Simulation summary

Crystal  Space group  System  Functional  Remark  Result  lab value
ScNiAl2  -  (001) film, about 13 Å thick  r²SCAN  doubtful: the average over energy may be far from the value at the Fermi level itself, and can even change the other way  density of states within about 0.2 eV of the Fermi energy 0.474 states/eV per atom  -
perovskite cesium calcium hydride  -  neutral H monovacancy, 40-atom supercell, referenced to the pure elements  r2SCAN+D4  doubtful: it includes the strain energy of another functional's geometry  defect formation enthalpy ΔHf 1.4 eV  -
tetragonal CaLa2Bi9  P4/mmm, No. 123  neutral H interstitial, 24 atoms per supercell  GGA-PBEsol  -  density of states within about 0.4 eV of the Fermi energy 0.514 states/eV per atom  -
triclinic ordered Cd0.2Hg0.4Zn0.4Te  P1, No. 1  Li-for-Zn substitution (site 2 of 2), 1 out of 6  r²SCAN  -  length of lattice vector a 4.516 angstrom; b-axis lattice constant 4.516 angstrom; cell length c 18.60 angstrom; average bond length at the dopant site (4 nearest neighbors) 2.764 angstrom; relative change in mean atomic volume -0.044 %  -
YPd2Ga  -  slab cut parallel to the (100) plane, ca. 7 Å thick  r²SCAN  -  density of states within about 0.2 eV of the Fermi energy 0.593 states/eV per atom  -
tetragonal tin ditelluride  I4/mmm, No. 139  Bi-for-Sn substitution, 1 out of 10  rev-vdW-DF2  -  density of states within about 0.4 eV of the Fermi energy 0.572 states/eV per atom  -
Mg4YCu2  R-3m  -  r²SCAN  -  V/N 20 Å3/atom  -
monoclinic CsSc3Cu2Te6  C2/m, No. 12  neutral Sc-on-Te antisite defect (next to 3 Cu and 2 Sc), 36 atoms per supercell  LDA  -  calculated largest energy gap near the Fermi level 0.390 eV; calculated energy of the lowest unoccupied state relative to the highest occupied state 0.000 eV  -
MoCoNi2Si5  Imm2  (100) surface, 5.7 Å film  LDA  -  density of states within about 0.2 eV of the Fermi energy 0.477 states/eV per atom  -
hexagonal potassium dichloroiodate  P63/mmc, No. 194  Ba-for-K substitution, 1 out of 8  PET-OMAD-S (machine-learned potential)  -  substitutional energy -2.3 eV  -
rhombohedral ScInS2  R-3m, No. 166  Zn-for-In substitution, 1 out of 7  r²SCAN  -  length of lattice vector a 3.748 angstrom; cell length c 22.00 angstrom; relative change in mean atomic volume -1.812 %  -
hexagonal SnZnTe2  P63mc, No. 186  freestanding sheet, 2-layer slab  rVV10  -  cleavage energy 0.4 J/m²  -
cubic Fe3As  Pm-3m, No. 221  -  r2SCAN+rVV10  doubtful  Hill-averaged shear modulus GH 68.88 GPa; E_VRH 180.9 GPa; c11 217.6 GPa; c12 132.8 GPa; c44 95.41 GPa; orbital magnetic moment of the most magnetic element 0.041 μ_B  -
tetragonal Au2Ag  I41/amd, No. 141  neutral Au monovacancy (next to 6 Ag and 6 Au), 24-atom host supercell, Ag-rich regime  HSE  doubtful: it includes the strain energy of another functional's geometry  defect formation enthalpy ΔHf 0.8 eV  -
Sr2NF  Fd-3m  -  GGA-PBEsol  without LO-TO splitting  ω_max(Γ) 453 cm^-1  -
monoclinic CuCdGaS3  Cm, No. 8  -  PET-OMat-S (machine-learned potential)  -  B0 65 GPa  -
monoclinic ordered CaAs0.25P1.75  Cm, No. 8  -  r²SCAN  -  enthalpy of formation -0.9 eV per atom  -
rhombohedral Sc4S  R-3m, No. 166  -  PET-MAD-S 1.6 (machine-learned potential)  -  lowest Γ-point phonon frequency excluding acoustic modes (imaginary reported as negative) 82.18 cm^-1  -
cubic NbMnFeAl(110) slab  F-43m, No. 216  4.2 Å thick film  LDA  doubtful: it includes the strain energy of another functional's geometry  surface energy γ 2.7 J/m²  -
monoclinic ordered InGaS0.5Te2.5(010) slab  Cm, No. 8  6.2 Å thick film  optPBE-vdW  doubtful: the cells may differ in a second way, such as a distortion that only some of them made, so their differences needn't come from the stated change  E_vac − E_VBM 5.4 eV  -
rhombohedral ordered Hf0.5Ti0.5NiSi  R3m, No. 160  -  MACE-MPA-0 (machine-learned potential)  -  Hill-averaged shear modulus GH 74.52 GPa; E_VRH 192.2 GPa; c11 256.3 GPa; c12 103.6 GPa; c13 98.54 GPa; c33 258.2 GPa  -
orthorhombic V4MoSn  Amm2, No. 38  -  GGA-PBEsol  -  density of states within about 0.4 eV of the Fermi energy 0.937 states/eV per atom; formation energy referenced to the Cmmm phases of Mo5Sn and V5Sn -55.48 meV/atom  -
monoclinic ordered AlP0.8As0.2(010) slab  Cm, No. 8  7.8 Å thick film  LDA  -  conduction band minimum below the vacuum level 4.5 eV  -
rhombohedral ordered Hg0.5Zn0.5Se0.75Te0.25  R3m, No. 160  neutral Zn monovacancy (site 2 of 2), 32 atoms per supercell  GGA-PBEsol  doubtful  total spin moment per cell 0.212 μ_B; maximum local spin moment 0.049 μ_B  -
trigonal Pb6Se5Te  P-3m1, No. 164  Na-for-Pb substitution (site 1 of 3), 1 out of 18  r²SCAN  -  length of lattice vector a 4.384 angstrom; cell length c 21.62 angstrom; average bond length at the dopant site (6 nearest neighbors) 3.086 angstrom; relative change in mean atomic volume -1.238 %  -
CuInS2  Pna21  (010) surface, 7.7 Å film  r²SCAN  -  conduction band minimum below the vacuum level 4.3 eV  CuInS2 (chalcopyrite, I-42d): electron affinity = 4.04 eV
NiPt2AgCu4  Pmm2  -  EAM (force field)  -  S-wave velocity of the polycrystalline material 1.738 km/s; elastic Debye temperature θD 250.1 K  -
tetragonal Y3Zn2Ga  P4/mmm, No. 123  -  r²SCAN  -  enthalpy of formation -0.5 eV per atom  -
Ti4Nb3  I4/mmm  (110) surface, 11.5 Å film  HSE  -  calculated VBM–CBM gap 0.0 eV  -
TiMo3Si2C6  P3m1  Zr substituting for Ti, 1 in 4  HSE  -  substitutional energy 0.5 eV  -
Co3NiGe8  C2  neutral Co-on-Ge antisite (site 1 of 4), 36-atom cell  GGA-PBEsol  -  density of states within about 0.4 eV of the Fermi energy 0.492 states/eV per atom; DOS spin polarization near EF -11.22 %; total spin moment per cell 1.926 μ_B; maximum local spin moment 1.274 μ_B  -
In2S  R-3m  Pb substituting for In (3-fold site), 1 in 16  r²SCAN  -  density of states within about 0.4 eV of the Fermi energy 0.311 states/eV per atom  -